Simulation summary

PBE run on TaVS5 [Amm2] finished: density of states within about 0.2 eV of the Fermi level = 0.619 states/eV per atom, spin polarisation near the Fermi level = 39.47 %, largest spin moment on one atom = 1.050 μB
SCAN run on Fe2CoPt3Ni2 [Pmm2] finished: density of states within about 0.2 eV of the Fermi level = 0.391 states/eV per atom, spin polarisation near the Fermi level = -30.60 %, largest spin moment on one atom = 3.396 μB
LDA run on WMoN2 [Pmm2] finished: density of states within about 0.2 eV of the Fermi level = 0.507 states/eV per atom, mean Fermi velocity = 5.624 10⁵ m/s
r²SCAN run on RuZrN2 [P-6m2] finished: density of states within about 0.2 eV of the Fermi level = 0.629 states/eV per atom, mean Fermi velocity = 2.875 10⁵ m/s
r²SCAN+rVV10 run on HfTe2 [P-3m1] finished: density of states within about 0.2 eV of the Fermi level = 0.152 states/eV per atom, mean Fermi velocity = 3.722 10⁵ m/s
PBE run on AlSn [P-6m2] finished: density of states within about 0.2 eV of the Fermi level = 0.407 states/eV per atom, shear modulus (Hill average) = 17.35 GPa, Young's modulus (Hill average) = 46.42 GPa, Poisson's ratio (Hill average) = 0.338, longitudinal speed of sound in a polycrystal = 3.860 km/s, transverse speed of sound in a polycrystal = 1.908 km/s
revPBE run on TaSi [Cmmm] finished: density of states within about 0.2 eV of the Fermi level = 0.414 states/eV per atom, mean Fermi velocity = 8.220 10⁵ m/s
r²SCAN+rVV10 run on MoReSe4 [P-6m2] finished: density of states within about 0.2 eV of the Fermi level = 0.594 states/eV per atom
r²SCAN run on MnAs [P63/mmc], on the lattice of MnSb finished: density of states within about 0.2 eV of the Fermi level = 0.302 states/eV per atom, mean Fermi velocity = 6.386 10⁵ m/s, spin polarisation near the Fermi level = 57.75 %, largest spin moment on one atom = 4.165 μB [observed: unstrained MnAs (NiAs type, P63/mmc): ordered moment = 3.5 μB (powder, for Mn, 130 K, magnetic form factor extrapolated to zero scattering vector, neutron diffraction)]
LDA run on Co4NiPtCu2 [P2/m] finished: density of states within about 0.2 eV of the Fermi level = 1.201 states/eV per atom, spin polarisation near the Fermi level = -65.02 %, largest spin moment on one atom = 1.578 μB
LDA run on Ba2PbSnO6 [P4/mmm], under biaxial strain of -0.5% in the (001) plane (remark: doubtful) finished: density of states within about 0.2 eV of the Fermi level = 0.068 states/eV per atom
PBE run on WGe2 [I4/mmm] finished: density of states within about 0.2 eV of the Fermi level = 0.312 states/eV per atom, mean Fermi velocity = 4.650 10⁵ m/s